First-principles data

At the a tunnelling model on HSE06 (our DFT code, unrelaxed) level, Se for Si in plane 1 (site 3, with 4 Ti and 2 Si as neighbours) at a contact of amorphous Ti0.50Si0.50 on Si, sample 14 shows a log10 of the contact resistivity in Ω cm² of -9.24.

At the r2SCAN (VASP, relaxed) level, tin incorporated interstitially in an amorphous Ti0.33Si0.67 film contacting Si (site 2 of sample 3, with 2 titanium and 6 silicon neighbors) shows a segregation energy from the bulk of 0.708 eV, a shift of the electron barrier of -0.122 eV and a volume added by the dopant of 15.9 Å³.

At the OrbMol (a learned potential, on PBE0 structures) level, the insertion of Al(CH3) into H3Si-OH shows a binding energy of the complex of 28.61 kJ/mol, an insertion barrier of 25.27 kJ/mol and a reaction energy of -160.50 kJ/mol.

According to PET-MAD (a learned potential, unrelaxed), B_Si at the a-Hf0.50Si0.50/Si contact (sample 3, plane 2, site 1, neighbours: 1 Hf, 4 Si) has a segregation energy from the bulk of -0.487 eV.

According to PET-MAD (a learned potential, unrelaxed), the B impurity with 2 titanium and 4 silicon neighbours in a cavity of the amorphous Ti0.50Si0.50 overlayer contacting the Si substrate (site 1 of wide sample 8) has a segregation energy from the bulk of 0.255 eV.

According to HSE06 (VASP), O2 on Re(0001) subjected to +3% strain in the presence of 3/4 ML of O adatoms has a O2 dissociation barrier of 0.25 eV, a O2 dissociative adsorption energy of -6.70 eV and a work function before O2 arrives of 6.26 eV.

At the HSE06 (CP2K, on a learned potential's structure) level, P hopping along Si²⁺-O-Ge(for Si²⁺) at a Si(001)/SiO2 interface, model B (across 7: Si-O-Si 137°) shows an energy change in the hop of -0.650 eV and a migration barrier of 0.659 eV.

At the r2SCAN (VASP, relaxed) level, the sulfur impurity in a cavity of the amorphous Ti0.50(Si,Ge)0.50 overlayer at its contact with the Si0.5Ge0.5 substrate (site 3, neighbouring 3 Ti, 3 Ge and 2 Si, sample 5) shows a segregation energy from the bulk of -3.12 eV, a shift of the electron barrier of 0.0303 eV and a volume added by the dopant of 10.6 Å³.

According to RPA (GPAW), oxygen on Ti(0001) has a O adsorption energy at 1/4 ML of -5.99 eV, a O adsorption energy from 1/4 to 1/2 ML of -5.68 eV and a O adsorption energy from 1/2 to 1 ML of -5.07 eV.

At the HSE06 (our DFT code) level, oxygen adsorbed on Ni(111) shows a O adsorption energy at 1/4 ML of -2.23 eV, a O adsorption energy from 1/4 to 1/2 ML of -0.698 eV, a O adsorption energy from 1/2 to 1 ML of 0.938 eV and a change in work function at 1/4 ML of 1.42 eV.

According to HSE06 with spin–orbit coupling, Al replacing Ge at site 3 of an amorphous Ti0.50(Si,Ge)0.50 film in contact with Si0.5Ge0.5 (sample 4, coordination: 4 Ti, 2 Ge, 1 Si) has a segregation energy from the bulk of -0.62 eV and a shift of the electron barrier of 0.0624 eV.

At the PET-MAD (a learned potential) level, Si hopping along C(for Si²⁺)-NH(for O)-Si⁴⁺ at a Si(001)/SiO2 interface, model A (across 19: Si-O-Si 144°) at +2.0% strain shows a formation energy relative to the atom in crystalline Si of 1.59 eV and an energy change in the hop of 1.68 eV.